Calculated properties

* Pd on Ni's site in amorphous Ni55W45, mean over sites: RPBE on r²SCAN geometries (remark: not checked against measurements; a learned potential made the glass; only 2 sites gave a value; sites were chosen for an easy hop of the host's atom) attractive interaction energy with a neighbouring Ni vacancy (negative if repulsive) 0.01 eV